First-principles data

## TiSnSeS3, 2D sheet
GGA-PBE results
E_vac − EF: 5.9 eV

## MnCoCuAl in P4mm
GGA-PBE results
remark: not the ground state
wavenumber of the lowest-lying optical phonon at the Brillouin zone centre (negative if imaginary): 168.1 cm⁻¹